DFT results

According to HSE06, YCr4Cm3O12 (space group Pm) has a calculated E_g of 4.30 eV.
At the HSE06 level, Ca3MgU2N6 (space group C2/m) shows a calculated E_g of 2.23 eV.
At the r2SCAN level, Sc3Zn7Ga2 (space group R-3m) shows a calculated E_g of 0.00 eV.
At the HSE06 level, Ag2TaV2S6 (space group P-1) shows a calculated E_g of 1.10 eV.
According to HSE06, SeBrCl3 (space group Cc) has a calculated E_g of 3.26 eV.
At the HSE06 level, Co₂NaK₃Cl₈ (space group P3̄m1) shows a calculated E_g of 4.54 eV.
At the HSE06 level, ThCu₂Ca₂S₅ (space group C2/m) shows a calculated E_g of 1.72 eV.
According to HSE06, HfUCa₂N₄ (space group P2/m) has a calculated E_g of 0.00 eV.
According to HSE06, SnCdNa₂Se₂S₂ (space group C2) has a calculated E_g of 2.40 eV.
According to HSE06, SnAg₂Se₃ (space group Imm2) has a calculated E_g of 0.11 eV. Experiment gives SnAg2Se3 (phase not stated) a band gap of 0.81 eV (293 K, photoelectric measurements).
At the r2SCAN level, ZnCu₅Pt₂ (space group Pbam) shows a calculated E_g of 0.00 eV.
According to HSE06, NiBaLiF₆ (space group Cc) has a calculated E_g of 3.25 eV.